Relaxed structures from a DFT study of an O vacancy near the interface of monoclinic HfO2(001) on amorphous SiO2

They can include metastable forms and reference structures, such as a clean host or a free molecule. Learned potentials proposed many of the starting structures, and made any amorphous part.

A reaction's end (H2Hf50O177Si39), relaxed in r2SCAN:
268
Lattice="11.4649 0 0 0.1224 11.5557 0 0 0 26.6217" pbc="T T T"
O 0.589 4.099 0.004
O 2.867 8.667 0.029
O 10.612 1.762 0.075
O 7.932 8.822 0.085
O 3.423 11.363 0.132
O 1.183 6.77 0.2
O 6.709 4.047 0.39
O 9.725 5.343 0.506
O 0.579 9.333 0.506
O 7.386 0.372 0.598
O 5.441 7.078 0.656
Hf 5.602 11.447 0.74
Hf 3.539 6.825 0.891
Hf 9.999 9.004 0.942
Hf 0.798 2.254 1.204
Hf 9.122 0.735 1.361
Hf 5.065 3.377 1.443
Hf 8.15 4.472 1.495
Hf 2.421 10.119 1.513
Hf 0.177 5.608 1.551
Hf 6.824 7.974 1.649
O 1.23 0.329 1.78
O 3.774 4.982 1.826
O 5.922 9.752 1.895
O 8.506 2.609 1.961
O 10.659 7.357 2.008
O 5.58 1.523 2.381
O 10.162 10.663 2.365
O 0.932 3.815 2.514
O 7.772 6.224 2.509
O 3.315 8.377 2.52
O 8.632 8.662 2.71
O 3.944 11.006 2.724
O 10.872 1.727 2.757
O 1.725 6.266 2.805
O 6.454 4.018 2.92
O 3.505 2.818 3.045
O 10.224 5.049 3.126
O 8.143 0.479 3.258
O 1.292 9.742 3.271
O 5.853 7.558 3.453
Hf 0.251 0.004 3.648
Hf 7.224 2.223 3.748
Hf 2.671 4.608 3.669
Hf 9.517 6.979 3.711
Hf 4.867 9.363 3.73
Hf 4.001 1.096 3.986
Hf 10.893 3.34 4.144
Hf 1.808 7.939 4.112
Hf 8.702 10.269 4.097
Hf 6.347 5.718 4.213
O 1.984 0.776 4.404
O 4.369 5.306 4.526
O 6.686 9.978 4.482
O 8.913 2.981 4.577
O 11.268 7.522 4.563
O 5.882 1.293 5.043
O 10.575 10.547 5.034
O 1.336 3.631 5.068
O 8.251 5.928 5.134
O 3.674 8.243 5.136
O 11.197 1.467 5.347
O 4.398 10.723 5.333
O 6.657 3.765 5.443
O 2.103 6.073 5.41
O 8.99 8.377 5.375
O 3.625 2.123 5.834
O 10.533 4.42 5.925
O 1.394 8.973 5.907
O 8.303 11.322 5.91
O 5.98 6.625 6.054
Hf 1.633 1.737 6.277
Hf 10.892 8.609 6.343
Hf 6.303 10.951 6.296
Hf 8.522 4.046 6.38
Hf 3.947 6.345 6.389
Hf 9.934 0.412 6.709
Hf 5.347 2.751 6.727
Hf 3.14 9.65 6.732
Hf 0.804 5.063 6.776
Hf 7.737 7.345 6.81
O 2.191 11.455 7.042
O 6.765 9.127 7.122
O 9.031 2.241 7.172
O 4.425 4.546 7.179
O 11.357 6.857 7.246
O 10.912 10.272 7.632
O 6.236 1.046 7.661
O 1.68 3.355 7.695
O 8.605 5.651 7.787
O 4.031 7.955 7.76
O 4.81 10.512 7.929
O 0.136 1.282 7.954
O 7.056 3.613 8.03
O 2.474 5.912 8.045
O 9.384 8.185 8.039
O 8.845 0.065 8.512
O 4.273 2.409 8.524
O 2.028 9.291 8.496
O 11.17 4.693 8.613
O 6.686 7.021 8.69
Hf 7.943 1.863 8.925
Hf 5.692 8.801 8.949
Hf 1.117 11.108 8.878
Hf 3.346 4.204 8.986
Hf 10.258 6.504 9.081
Hf 4.728 0.59 9.289
Hf 0.182 2.885 9.374
Hf 9.402 9.825 9.361
Hf 7.124 5.197 9.458
Hf 2.515 7.555 9.457
O 2.734 0.23 9.679
O 7.417 9.517 9.742
O 9.666 2.413 9.897
O 5.118 4.867 9.884
O 0.555 7.089 9.93
O 11.28 10.124 10.197
O 6.611 0.83 10.261
O 2.041 3.166 10.3
O 8.991 5.369 10.416
O 4.449 7.724 10.394
O 0.488 0.983 10.547
O 5.159 10.222 10.517
O 7.362 3.281 10.559
O 2.851 5.592 10.646
O 9.714 7.906 10.736
O 4.339 1.619 11.071
O 2.129 8.84 11.107
O 8.988 10.955 11.136
O 11.276 3.865 11.267
Hf 2.336 1.202 11.534
O 6.734 6.11 11.53
Hf 9.239 3.613 11.613
Hf 4.725 5.908 11.645
Hf 7.082 10.45 11.615
Hf 0.132 8.242 11.719
Hf 6.152 2.186 11.809
Hf 10.772 11.536 11.832
Hf 3.872 9.462 11.906
Hf 1.569 4.588 12.046
Hf 8.432 7.018 12.394
O 7.556 8.753 12.387
O 3.051 11.14 12.366
O 5.027 3.845 12.504
O 1.48 6.872 12.575
O 11.021 9.832 12.704
O 9.659 1.649 12.813
O 2.556 2.884 12.849
O 7.231 0.658 12.888
O 4.02 7.715 13.016
O 0.72 0.656 13.144
O 7.625 3.063 13.07
O 9.376 4.928 13.109
O 5.476 10.493 13.096
O 10.5 7.068 13.195
O 3.305 5.393 13.285
O 4.787 1.579 13.616
Si 4.012 3.088 13.554
Si 2.729 6.884 13.603
Si 8.267 1.694 13.665
O 0.498 4.781 13.678
Si 10.605 5.579 13.965
Si 5.04 0.029 14.253
O 1.607 9.817 14.269
O 8.069 6.914 14.366
Si 0.848 11.289 14.465
O 10.795 11.038 15.034
O 3.893 3.515 15.061
O 2.294 7.398 15.079
O 3.937 11.012 15.098
O 8.214 1.664 15.288
O 6.15 0.232 15.395
Si 1.599 8.793 15.543
O 8.948 9.13 15.503
O 10.405 5.382 15.564
O 1.535 0.409 15.717
Si 8.218 7.683 15.76
O 11.508 8.651 15.945
Si 10.334 9.79 15.978
Si 6.894 1.377 16.244
Si 2.907 11.112 16.324
O 6 2.732 16.431
O 6.758 7.887 16.404
Si 4.606 3.578 16.496
O 2.43 9.591 16.698
O 4.778 5.153 16.797
O 9.035 6.939 16.978
Si 10.243 5.874 17.097
O 3.524 2.962 17.512
O 10.187 10.356 17.466
O 3.418 0.314 17.589
O 0.156 6.572 17.582
O 7.201 0.775 17.709
O 4.564 7.699 17.665
Si 6.074 8.313 17.789
O 6.283 9.904 17.904
Si 4.191 6.139 17.95
O 2.611 5.961 18.143
O 9.971 4.733 18.261
Si 3.071 1.692 18.383
O 1.491 1.712 18.686
Si 7.017 11.086 18.733
Si 1.196 6.365 18.795
Si 10.047 10.589 19.045
O 6.673 7.668 19.167
O 4.96 5.665 19.289
O 10.725 0.377 19.431
O 8.455 10.679 19.377
O 1.358 7.723 19.633
O 3.968 1.755 19.707
Si 10.668 4.398 19.725
Si 0.365 1.478 19.836
O 0.611 5.207 19.762
O 10.743 9.367 19.852
O 5.954 11.426 19.896
O 10.994 2.843 19.971
Si 6.151 6.427 20.064
O 7.37 5.422 20.341
O 1.792 10.151 20.412
Si 0.716 8.929 20.469
Si 4.805 0.81 20.709
O 9.753 4.825 20.999
O 1.165 1.02 21.19
O 5.502 6.855 21.498
O 3.781 11.546 21.542
O 5.787 1.737 21.579
Si 8.277 5.002 21.614
Si 2.176 11.248 21.561
O 5.151 4.233 21.989
O 0.492 8.504 22.021
O 7.663 3.615 22.252
Si 6.146 3.033 22.454
Si 4.987 5.743 22.559
O 8.215 6.209 22.725
O 3.474 5.974 23.015
O 1.696 10.594 22.974
Si 0.689 9.367 23.378
O 5.917 5.818 23.893
O 10.714 9.871 23.902
O 5.868 2.531 23.98
Si 7.3 6.626 24.02
O 1.464 4.988 24.209
O 9.918 0.755 24.337
O 6.954 8.182 24.267
O 11.453 2.837 24.416
Si 3.023 5.265 24.405
O 8.187 10.381 24.464
O 3.412 1.289 24.603
O 3.736 3.821 24.595
O 1.266 8.427 24.565
O 10.493 5.287 24.71
Si 9.703 10.78 24.758
Si 4.524 2.441 24.876
Si 0.278 4.309 25.009
Si 11.13 1.439 25.133
O 0.985 0.498 25.302
O 8.087 6.131 25.345
Si 7.191 9.415 25.307
O 3.37 6.173 25.659
Si 9.65 6.208 25.72
O 5.897 10.229 25.79
Si 2.464 1.026 25.951
O 10.193 7.691 25.959
Si 1.352 8.25 26.158
H 5.197 4.65 26.348
O 4.932 2.081 26.446
H 4.448 4.588 26.384
O 9.892 10.74 26.385

A reaction's end (H2Hf50O177Si39), relaxed in r2SCAN:
268
Lattice="11.4649 0 0 0.1224 11.5557 0 0 0 26.6217" pbc="T T T"
O 10.707 1.666 0.033
O 0.563 4.052 0.061
O 2.839 8.61 0.05
O 7.912 8.825 0.083
O 1.135 6.717 0.152
O 6.117 4.122 0.267
O 0.554 9.308 0.474
O 7.396 0.323 0.589
O 9.666 5.272 0.577
Hf 5.625 11.446 0.686
O 5.439 7.018 0.774
Hf 3.523 6.785 0.943
Hf 9.972 9.015 0.913
Hf 7.734 4.515 1.189
Hf 9.132 0.811 1.316
Hf 0.874 2.274 1.263
H 2.83 2.513 1.267
Hf 4.747 3.242 1.461
Hf 2.396 10.104 1.5
Hf 0.143 5.602 1.581
O 1.226 0.338 1.726
O 8.35 2.719 1.726
Hf 6.823 7.999 1.667
O 3.618 4.924 1.782
O 5.88 9.754 1.864
O 10.628 7.371 1.966
O 10.145 10.723 2.315
O 5.501 1.475 2.369
O 7.76 6.19 2.436
O 3.312 8.405 2.536
O 0.949 3.826 2.583
O 10.843 1.794 2.694
O 8.626 8.703 2.688
O 3.895 11.029 2.66
O 6.349 4.056 2.8
O 1.709 6.337 2.777
O 8.182 0.596 3.227
O 1.262 9.775 3.244
O 10.363 5.159 3.252
O 3.734 2.983 3.439
O 5.926 7.633 3.505
Hf 0.222 0.039 3.607
Hf 7.17 2.313 3.664
Hf 2.641 4.675 3.724
Hf 9.509 7.005 3.686
Hf 4.851 9.393 3.702
Hf 3.999 1.083 4.022
Hf 10.883 3.384 4.149
Hf 1.792 7.974 4.104
Hf 8.683 10.336 4.05
Hf 6.344 5.726 4.164
O 1.951 0.856 4.344
O 4.346 5.503 4.449
O 6.67 10.084 4.418
O 8.874 3.069 4.474
O 11.245 7.599 4.528
O 5.905 1.341 5.022
O 10.562 10.583 4.993
O 1.338 3.66 5.117
O 8.246 5.96 5.101
O 3.666 8.288 5.134
O 11.165 1.49 5.303
O 8.964 8.42 5.347
O 4.379 10.763 5.292
O 6.613 3.814 5.363
O 2.075 6.106 5.391
O 1.377 8.991 5.901
O 8.298 11.327 5.89
O 3.621 1.98 5.955
O 10.515 4.393 5.96
O 5.984 6.606 6.057
Hf 1.608 1.759 6.27
Hf 8.492 4.081 6.328
Hf 10.867 8.639 6.316
Hf 6.298 10.991 6.264
Hf 3.951 6.39 6.36
Hf 9.92 0.441 6.676
Hf 5.335 2.771 6.698
Hf 3.123 9.679 6.717
Hf 0.793 5.082 6.781
Hf 7.726 7.375 6.773
O 2.121 11.448 6.994
O 8.977 2.255 7.101
O 4.354 4.543 7.094
O 6.731 9.151 7.072
O 11.324 6.874 7.207
O 6.231 1.066 7.637
O 10.891 10.299 7.607
O 1.673 3.364 7.707
O 4.022 7.981 7.746
O 8.593 5.673 7.753
O 0.11 1.313 7.924
O 4.79 10.547 7.893
O 7.03 3.65 7.972
O 2.459 5.942 8.022
O 9.367 8.214 8.017
O 8.839 0.1 8.492
O 4.327 2.471 8.549
O 2.025 9.319 8.487
O 11.177 4.728 8.614
O 6.69 7.062 8.673
Hf 1.096 11.13 8.848
Hf 7.922 1.891 8.88
Hf 5.679 8.829 8.916
Hf 3.333 4.227 8.96
Hf 10.241 6.531 9.056
Hf 4.718 0.616 9.26
Hf 9.391 9.856 9.331
Hf 0.177 2.908 9.358
Hf 7.116 5.227 9.417
Hf 2.505 7.574 9.436
O 2.715 0.285 9.625
O 7.405 9.552 9.705
O 9.649 2.454 9.844
O 5.107 4.925 9.831
O 0.54 7.12 9.897
O 6.607 0.85 10.229
O 11.269 10.143 10.172
O 2.041 3.188 10.293
O 8.979 5.386 10.382
O 4.442 7.751 10.374
O 0.471 1.005 10.526
O 7.339 3.307 10.514
O 5.143 10.246 10.483
O 2.839 5.613 10.622
O 9.701 7.917 10.722
O 4.33 1.611 11.061
O 2.117 8.843 11.094
O 8.98 10.966 11.116
O 11.265 3.875 11.249
Hf 2.326 1.218 11.509
O 6.728 6.126 11.51
Hf 9.223 3.634 11.572
Hf 4.72 5.931 11.613
Hf 7.07 10.467 11.582
Hf 0.121 8.246 11.699
Hf 6.143 2.2 11.773
Hf 10.766 11.542 11.811
Hf 3.866 9.469 11.876
Hf 1.565 4.596 12.025
O 3.023 11.142 12.319
Hf 8.42 7.037 12.379
O 7.539 8.77 12.362
O 5.015 3.857 12.46
O 1.47 6.873 12.554
O 11.014 9.837 12.681
O 9.65 1.66 12.773
O 2.549 2.891 12.837
O 7.218 0.669 12.855
O 7.618 3.074 13.031
O 4.012 7.719 12.989
O 0.706 0.659 13.133
O 9.361 4.941 13.075
O 5.456 10.508 13.062
O 10.491 7.075 13.185
O 3.299 5.396 13.257
Si 4.01 3.107 13.527
O 4.789 1.599 13.597
Si 8.26 1.704 13.624
Si 2.723 6.886 13.576
O 0.486 4.784 13.655
Si 10.591 5.577 13.94
Si 5.031 0.043 14.222
O 1.599 9.814 14.248
O 8.064 6.925 14.357
Si 0.833 11.283 14.447
O 3.915 3.541 15.036
O 10.779 11.021 15.012
O 2.294 7.393 15.055
O 3.92 11.044 15.067
O 8.21 1.665 15.248
O 6.151 0.217 15.361
O 10.381 5.347 15.537
Si 1.597 8.787 15.52
O 8.935 9.119 15.531
O 1.512 0.396 15.712
Si 8.221 7.661 15.768
O 11.509 8.636 15.928
Si 10.335 9.776 15.967
Si 6.901 1.357 16.208
Si 2.898 11.108 16.301
O 6.001 2.704 16.417
O 6.767 7.82 16.44
Si 4.615 3.561 16.479
O 2.44 9.581 16.669
O 4.808 5.125 16.814
O 9.058 6.916 16.973
Si 10.25 5.833 17.075
O 3.52 2.936 17.478
O 0.182 6.507 17.54
O 10.226 10.354 17.454
O 3.413 0.293 17.576
O 7.226 0.743 17.665
O 4.565 7.667 17.685
Si 6.075 8.28 17.809
O 6.294 9.872 17.878
Si 4.208 6.102 17.965
O 2.63 5.907 18.148
O 9.974 4.699 18.25
Si 3.079 1.675 18.367
O 1.502 1.694 18.691
Si 7.034 11.06 18.691
Si 1.204 6.314 18.77
Si 10.058 10.562 19.031
O 6.645 7.669 19.219
O 4.977 5.634 19.307
O 8.465 10.649 19.347
O 10.736 0.342 19.442
O 1.35 7.679 19.599
O 3.993 1.744 19.684
Si 10.67 4.362 19.715
O 0.614 5.167 19.746
Si 0.375 1.446 19.835
O 10.733 9.324 19.833
O 5.975 11.411 19.85
O 10.997 2.808 19.972
Si 6.138 6.413 20.108
O 7.378 5.439 20.401
Si 0.709 8.882 20.437
O 1.782 10.105 20.363
Si 4.819 0.774 20.672
O 9.761 4.792 20.994
O 1.18 0.97 21.184
O 5.46 6.796 21.543
Si 2.193 11.187 21.511
O 3.795 11.483 21.473
O 5.794 1.664 21.589
Si 8.298 4.959 21.642
O 5.163 4.152 21.983
O 0.497 8.457 21.992
O 7.685 3.549 22.23
Si 6.173 2.966 22.443
Si 4.991 5.649 22.589
O 8.26 6.11 22.817
O 1.759 10.508 22.93
O 3.495 5.804 23.106
Si 0.695 9.325 23.346
O 10.723 9.877 23.83
O 5.938 5.7 23.907
O 5.913 2.491 23.982
Si 7.307 6.505 24.092
O 9.854 0.745 24.296
O 1.54 4.89 24.336
O 6.974 8.063 24.327
O 3.49 1.22 24.379
O 11.46 2.813 24.417
O 8.178 10.298 24.401
Si 3.101 5.167 24.55
O 1.249 8.405 24.557
Si 9.682 10.748 24.699
O 10.512 5.256 24.767
Si 4.594 2.344 24.895
O 3.811 3.745 24.909
O 0.932 0.383 25.046
Si 11.098 1.398 25.074
Si 0.286 4.266 25.067
Si 7.187 9.365 25.288
O 8.047 5.959 25.449
Si 2.453 0.717 25.526
O 3.47 6.15 25.724
O 5.891 10.203 25.735
Si 9.638 6.134 25.798
O 10.108 7.65 25.951
H 2.109 1.999 26.244
Si 1.334 8.206 26.152
O 9.878 10.717 26.319
O 4.913 1.831 26.419
O 3.285 11.259 26.558

A reaction's end (H2Hf50O177Si39), relaxed in HSE06:
268
Lattice="11.4649 0 0 0.1224 11.5557 0 0 0 26.6217" pbc="T T T"
O 0.588 4.099 0.015
O 2.866 8.668 0.036
O 10.632 1.751 0.084
O 7.939 8.817 0.081
O 3.43 11.364 0.137
O 1.195 6.774 0.213
O 6.707 4.054 0.403
O 9.721 5.343 0.505
O 0.583 9.331 0.511
O 7.393 0.376 0.604
O 5.438 7.082 0.672
Hf 5.617 11.449 0.73
Hf 3.537 6.828 0.895
Hf 10.005 9.004 0.943
Hf 0.809 2.255 1.215
Hf 9.127 0.74 1.367
Hf 5.067 3.381 1.45
Hf 8.149 4.475 1.502
Hf 2.424 10.123 1.52
Hf 0.173 5.612 1.557
Hf 6.823 7.982 1.65
O 1.239 0.334 1.79
O 3.777 4.984 1.833
O 5.919 9.757 1.895
O 8.508 2.612 1.965
O 10.658 7.358 2.015
O 5.579 1.53 2.389
O 10.161 10.668 2.367
O 0.926 3.822 2.521
O 7.772 6.229 2.514
O 3.311 8.383 2.526
O 8.636 8.664 2.709
O 3.942 11.004 2.735
O 10.881 1.729 2.758
O 1.726 6.266 2.809
O 6.461 4.019 2.925
O 3.501 2.819 3.04
O 10.221 5.052 3.123
O 8.151 0.484 3.259
O 1.294 9.746 3.271
O 5.858 7.564 3.454
Hf 0.254 0.003 3.649
Hf 7.226 2.222 3.748
Hf 2.673 4.609 3.668
Hf 9.516 6.981 3.711
Hf 4.867 9.364 3.731
Hf 3.998 1.099 3.988
Hf 10.891 3.342 4.149
Hf 1.804 7.941 4.116
Hf 8.7 10.272 4.099
Hf 6.345 5.721 4.216
O 1.983 0.782 4.41
O 4.368 5.311 4.53
O 6.686 9.985 4.484
O 8.913 2.987 4.58
O 11.266 7.527 4.568
O 5.878 1.301 5.046
O 10.571 10.555 5.037
O 1.332 3.636 5.073
O 8.246 5.937 5.137
O 3.668 8.25 5.138
O 11.2 1.47 5.346
O 4.404 10.723 5.335
O 6.661 3.769 5.443
O 2.107 6.075 5.408
O 8.995 8.38 5.373
O 3.626 2.129 5.829
O 10.533 4.426 5.92
O 1.394 8.977 5.905
O 8.304 11.327 5.906
O 5.979 6.631 6.051
Hf 1.636 1.744 6.274
Hf 10.894 8.616 6.342
Hf 6.306 10.959 6.294
Hf 8.524 4.053 6.377
Hf 3.949 6.351 6.386
Hf 9.932 0.42 6.711
Hf 5.346 2.76 6.727
Hf 3.138 9.659 6.734
Hf 0.802 5.07 6.777
Hf 7.735 7.353 6.811
O 2.189 11.46 7.044
O 6.764 9.134 7.125
O 9.029 2.246 7.173
O 4.424 4.552 7.181
O 11.355 6.862 7.248
O 10.907 10.279 7.633
O 6.231 1.054 7.662
O 1.676 3.362 7.697
O 8.598 5.66 7.785
O 4.026 7.963 7.759
O 4.814 10.516 7.927
O 0.139 1.285 7.952
O 7.059 3.616 8.025
O 2.477 5.915 8.04
O 9.386 8.189 8.037
O 8.844 0.07 8.508
O 4.273 2.415 8.517
O 2.03 9.299 8.495
O 11.169 4.698 8.604
O 6.684 7.028 8.682
Hf 7.94 1.865 8.919
Hf 5.692 8.805 8.944
Hf 1.117 11.113 8.873
Hf 3.346 4.207 8.98
Hf 10.257 6.505 9.076
Hf 4.724 0.595 9.287
Hf 0.178 2.89 9.373
Hf 9.397 9.83 9.361
Hf 7.122 5.203 9.454
Hf 2.509 7.558 9.454
O 2.732 0.244 9.675
O 7.414 9.524 9.745
O 9.665 2.417 9.894
O 5.117 4.875 9.882
O 0.553 7.092 9.931
O 11.274 10.139 10.193
O 6.604 0.841 10.26
O 2.035 3.179 10.301
O 8.986 5.368 10.402
O 4.443 7.735 10.388
O 0.492 0.99 10.549
O 7.365 3.285 10.55
O 5.16 10.226 10.515
O 2.854 5.598 10.64
O 9.718 7.904 10.736
O 4.336 1.631 11.06
O 2.127 8.833 11.104
O 8.988 10.955 11.134
O 11.272 3.873 11.254
Hf 2.342 1.21 11.528
O 6.733 6.12 11.52
Hf 9.238 3.618 11.601
Hf 4.725 5.918 11.635
Hf 7.082 10.454 11.612
Hf 0.13 8.242 11.717
Hf 6.147 2.198 11.804
Hf 10.774 11.536 11.829
Hf 3.868 9.466 11.899
Hf 1.566 4.595 12.039
O 3.041 11.14 12.348
Hf 8.425 7.026 12.403
O 7.551 8.761 12.389
O 5.028 3.858 12.499
O 1.477 6.866 12.575
O 11.032 9.835 12.698
O 9.651 1.647 12.808
O 2.558 2.894 12.846
O 7.222 0.669 12.883
O 4.015 7.709 13
O 7.629 3.067 13.054
O 9.363 4.942 13.093
O 5.467 10.507 13.09
O 0.707 0.647 13.152
O 10.495 7.068 13.197
O 3.302 5.39 13.276
Si 4.011 3.11 13.548
O 4.788 1.6 13.598
Si 2.729 6.881 13.595
Si 8.262 1.7 13.657
O 0.483 4.779 13.662
Si 10.595 5.575 13.955
Si 5.037 0.052 14.238
O 1.607 9.813 14.27
O 8.059 6.912 14.372
Si 0.831 11.273 14.466
O 10.787 11.009 15.044
O 3.909 3.524 15.058
O 2.308 7.402 15.068
O 3.924 11.065 15.081
O 8.204 1.676 15.278
O 6.142 0.251 15.383
Si 1.62 8.795 15.543
O 8.975 9.087 15.535
O 10.399 5.357 15.551
O 1.508 0.394 15.723
Si 8.22 7.655 15.776
O 11.542 8.65 15.975
Si 10.351 9.766 16.002
Si 6.891 1.385 16.239
Si 2.9 11.123 16.311
O 6.002 2.739 16.441
O 6.767 7.881 16.423
Si 4.608 3.581 16.5
O 2.469 9.591 16.68
O 4.768 5.152 16.811
O 9.02 6.88 16.98
Si 10.237 5.828 17.089
O 3.524 2.958 17.506
O 10.196 10.332 17.486
O 3.399 0.32 17.582
O 0.145 6.53 17.573
O 7.199 0.769 17.696
O 4.57 7.695 17.674
Si 6.077 8.308 17.802
O 6.29 9.896 17.919
Si 4.184 6.141 17.961
O 9.976 4.684 18.25
O 2.605 5.974 18.155
Si 3.064 1.695 18.38
O 1.488 1.725 18.691
Si 7.02 11.09 18.731
Si 1.178 6.348 18.794
Si 10.046 10.59 19.058
O 6.669 7.661 19.179
O 4.95 5.665 19.297
O 10.731 0.376 19.422
O 8.456 10.696 19.378
O 1.307 7.706 19.633
O 3.962 1.747 19.701
Si 10.664 4.374 19.721
Si 0.369 1.469 19.839
O 0.603 5.185 19.757
O 10.727 9.379 19.888
O 5.96 11.438 19.89
O 10.995 2.827 19.994
Si 6.142 6.421 20.07
O 7.354 5.41 20.34
O 1.792 10.119 20.418
Si 0.699 8.916 20.483
Si 4.801 0.807 20.703
O 9.738 4.812 20.98
O 1.17 0.992 21.182
O 5.496 6.851 21.501
O 3.782 11.528 21.525
O 5.77 1.737 21.58
Si 8.268 4.989 21.604
Si 2.18 11.223 21.554
O 5.154 4.232 22.003
O 0.487 8.49 22.035
O 7.659 3.603 22.244
Si 6.144 3.026 22.455
Si 4.99 5.742 22.567
O 8.216 6.199 22.709
O 3.48 5.969 23.028
O 1.706 10.576 22.97
Si 0.694 9.36 23.383
O 5.926 5.831 23.89
O 10.725 9.875 23.906
O 5.873 2.519 23.979
Si 7.314 6.629 24.006
O 1.48 4.963 24.22
O 9.928 0.755 24.347
O 6.976 8.185 24.257
O 11.45 2.836 24.428
Si 3.034 5.257 24.416
O 8.2 10.379 24.462
O 3.421 1.292 24.614
O 3.757 3.821 24.606
O 1.267 8.428 24.575
O 10.515 5.292 24.718
Si 9.712 10.78 24.761
Si 4.535 2.438 24.882
Si 0.286 4.303 25.02
Si 11.142 1.435 25.14
O 0.999 0.501 25.296
O 8.106 6.133 25.324
Si 7.205 9.413 25.302
O 3.373 6.163 25.669
Si 9.661 6.207 25.72
O 5.915 10.227 25.787
Si 2.471 1.026 25.957
O 10.205 7.685 25.971
Si 1.354 8.25 26.166
H 4.45 4.584 26.389
H 5.202 4.646 26.362
O 9.894 10.736 26.386
O 4.937 2.081 26.452
